Computed values

* first transition state in the aqueous cleavage of the Si-Si bond of SiH(SiH3)2-SiH3 (a cluster model of silicon) by F⁻, 3 further explicit waters, etchant at 1 mol/L, direct path with no adduct; at this point: Si-F forms, Si-O forms and Si-Si breaks: B3LYP-D4/C-PCM Si-Si bond distance (bond to the leaving group) 4.085 Å, magnitude of the imaginary frequency ν‡ 60 1/cm
* a-HfO2 (6.7 OH/nm²), tetrakis(dimethylamido)hafnium adsorbed on a full inhibitor layer of (diethylamino)trimethylsilane (bound by SiMe3(NEt2) + H* → SiC3H9* + C4H11N; 2.5 per nm²), less one molecule per cell,, slab cell with a surface area of 1.19 nm²: r2SCAN+rVV10 (remark: one patch of a glass that a learned potential made) closest approach of the molecule's H to any surface Hf atom 2.71 Å, height of the precursor's Hf relative to the undisturbed layer's topmost non-H atom 0.2 Å, adsorbate net charge from Bader analysis 0.01 e
* amorphous Si3N4 with 4.3×10¹⁴ cm⁻² NH2 and 4.3×10¹⁴ cm⁻² NH, reaction N-H* + MoO2Cl2 → N-MoO2Cl* + HCl at a full inhibitor layer of dichlorodimethylsilane (bound by SiMe2Cl2 + H* → SiC2H6Cl* + HCl; 2.6 per nm²), less one molecule per cell,, slab cell with a surface area of 1.16 nm²: HSE06-D3(BJ)//r2SCAN+rVV10 (remark: not checked against measurements; from a constrained structure, not a true saddle; its edge-sharing tetrahedra may be unusually reactive; one patch of a glass that a learned potential made; the products lie above the transition state; the slab has a lower form) TS energy relative to separated reactants -0.80 eV
* Si (space group Fd-3m), interstitial F at the Lomer edge dislocation, Burgers vector 1/2⟨110⟩, line along ⟨110⟩, glide plane (001), core structure: 5/7 ring, one defect per 15.4 Å of line: r²SCAN (remark: this method missed its lab check; the crystal between the cell's cores is strongly sheared) binding energy to the dislocation (positive = attractive) at a Fermi level 0.21 eV above the VBM 1.16 eV, binding energy to the dislocation (positive = attractive) at a Fermi level 0.54 eV above the VBM 1.42 eV
* zirconium orthosilicate (ZrSiO4) (space group No. 141), Br substitutional on O (Br_O): r²SCAN nearest-neighbour Br–Si distance, charge state +1 2.17 Å, displacement of Br from the lattice site in charge state +1 0.44 Å, nearest-neighbour Br–Zr distance, charge state -1 2.48 Å, displacement of Br from the lattice site in charge state -1 0.33 Å
* COH* dissociation to CO* + H* on the CoSi(100) surface exposing both Co and Si: rev-vdW-DF2 (remark: this method missed its lab check; the saddle has no imaginary mode on a rigid slab; the saddle is mainly another motion than the bond's breaking) reaction barrier measured from the adsorbed reactant 0.21 eV
* RhCl(PF3)* dissociation into RhCl* and PF3* on Rh(111) with 4.0 preadsorbed CO per nm², lateral cell area: 1.01 nm²: r2SCAN+rVV10//rev-vdW-DF2 (remark: the same calculation in rev-vdW-DF2 missed its lab check on clean surfaces' barriers; the slab's lower magnetic state isn't used) reaction barrier measured from the adsorbed reactant 0.52 eV, reverse barrier referenced to the products adsorbed separately 0.59 eV, change in transition-state energy from the clean surface, with both energies relative to the gas 0.18 eV
* thermal ALD of Ru on Ru(0001) from Ru(dmbd)(CO)3, then CH3CH2I, then H2, doses: 10 Pa for 2 s then 100 Pa for 10 s then 100 Pa for 10 s, with 5 s purges, dmbd: 2,3-dimethylbutadiene: a mean-field microkinetic model on optB88-vdW//rev-vdW-DF2 (worse than guessing on published processes) (remark: this model missed its lab check; the model has no sink for the precursor's carbon, so any that stays limits growth; no growth of Ru, with solid C favoured; that may be false, as this functional puts deposition too far uphill; not yet steady) net Ru growth per cycle at 100 °C 0.00 atoms/nm²
* amorphous gallium-zinc oxide (5:1 Ga:Zn), Zn atom (bonded to 4 O; 2.94 Å from the defect) at an O vacancy holding one H (charge +1; as H on metal; the missing O was bonded to 3 Ga; nearest metals Ga at 2.0 Å, Ga at 2.4 Å, Ga at 2.5 Å, Ga at 3.1 Å and Zn at 3.5 Å): HSE06 on r2SCAN geometries (remark: such values missed their lab check; a learned potential made the glass) nuclear quadrupole coupling constant C_Q of ⁶⁷Zn -25.6 MHz
* amorphous 5:1:6 indium-gallium-zinc oxide, O atom (bonded to 1 In and 2 Zn; 2.98 Å from the defect) at interstitial H (charge +1; as a hydroxyl; nearest metals Zn at 2.4 Å, Zn at 2.5 Å, In at 2.5 Å, Zn at 2.5 Å and Ga at 2.6 Å): LAK on r2SCAN geometries (remark: such values missed their lab check; a learned potential made the glass; the sign means little, as η is near 1) C_Q (e²qQ/h) of ¹⁷O -1.96 MHz
* bare Ir(111), C atom (in CO; bonded to O, and to Ir of the surface; one of 2 alike) of reacted Mo(CO)6 (split into C4MoO4 (on Ir) and 2 × CO (on Ir)), coverage 0.98 per nm²: PBEsol ΔSCF on r2SCAN+rVV10 geometries (remark: not checked against measurements; other products may be lower) C 1s core-level shift (work function of the adsorbate-free surface added) with respect to C bound to O and Mo in gaseous molybdenum hexacarbonyl -1.63 eV
* dissociation of an isolated NiOCl molecule into NiO and Cl⁻ upon capture of a free electron: r2SCAN-D4//ωB97X-D3(BJ) (remark: not checked against measurements) thermochemical threshold Eth(0 K) 0.20 eV